Simulation summary

Au2Mg2Ca in I4/mmm / PBEsol / density of states N(E) averaged over approximately EF ± 0.2 eV 0.445 states/eV per atom
MgZr3Ir2NiZn2 in Amm2 / HSE03+SOC / atomic volume 17.1 Å^3/atom